Crystal; Space group; Theory; Computed least direct gap [eV]
triclinic KCu2Mo2Cl9; P1, triclinic; r²SCAN; 1.73